formula; system; theory; Ge-O distance to the leaving ligand in the reactant [Å]; total Wiberg-Mayer bond order to the leaving ligand; relaxed force constant of the bond that breaks [N/m]; Bader charge on the leaving ligand in the reactant [e]; electronic dissociation energy to unrelaxed fragments [kJ/mol]
gas-phase reaction GeCl2(thf) → GeCl2 + THF; thf: tetrahydrofuran; PBE0-D3(BJ); 2.157; 0.37; 58; 0.07; 90
gas-phase reaction GeF2(OH)2 → GeF2(OH) + OH; -; PBE0-D3(BJ); 1.727; 0.86; 470; -0.59; 440
gas-phase reaction GeF(OH)3 → GeF(OH)2 + OH; -; PBE0-D3(BJ); 1.740; 0.82; 429; -0.61; 441
gas-phase reaction Ge(NMe2)(OH)3 → Ge(NMe2)(OH)2 + OH; -; PBE0-D3(BJ); 1.765; 0.77; 394; -0.64; 437
gas-phase reaction GeCl2(OH2) → GeCl2 + H2O; -; PBE0-D3(BJ); 2.232; 0.33; 44; 0.06; 67
the gas-phase reaction GeF4(OMe2) → GeF4 + Me2O; -; PBE0-D3(BJ); 2.201; 0.26; 36; 0.09; 95
the gas-phase reaction Ge(OH)4 → Ge(OH)3 + OH; -; PBE0-D3(BJ); 1.750; 0.80; 420; -0.63; 445
gas-phase reaction GeCl3(OtBu) → GeCl3 + OtBu; -; PBE0-D3(BJ); 1.729; 0.84; 431; -0.56; 359